First-principles data

RuO4(ads) → RuO3(ads) + O(ads) on the Ru(10-15) surface / harmonic transition-state theory on optB88-vdW//rev-vdW-DF2 (remark: the same calculation in rev-vdW-DF2 missed its lab check on barriers; it probably has a faster way to split) / log₁₀ of the forward rate constant kf (s⁻¹) at 200 °C: 11.9 / log₁₀ of the forward rate constant kf (s⁻¹) at 300 °C: 12.1 / log₁₀ of the forward rate constant kf (s⁻¹) at 400 °C: 12.2 / log10 of the reverse reaction rate per site in s⁻¹ at unit coverages and 300 °C: 3.8 / log10 of the reaction probability per gas-surface collision at 300 °C: 0.0
the reaction MoO2I2* → MoOI2* + O* on Mo(110) precovered with 23.2 B per nm², 1.12 nm² cell / harmonic transition-state theory on r2SCAN+rVV10//rev-vdW-DF2 (remark: the same calculation in rev-vdW-DF2 missed its lab check on clean surfaces' barriers; the path may rise further; only an estimate, as no saddle converged; may be too fast, as any rise to the separated fragments isn't counted) / log₁₀ of the forward rate constant kf (s⁻¹) at 200 °C: 9.7 / log₁₀ of the forward rate constant kf (s⁻¹) at 300 °C: 10.1 / log₁₀ of the forward rate constant kf (s⁻¹) at 400 °C: 10.4 / log10 of the reaction probability per gas-surface collision at 300 °C: 0.0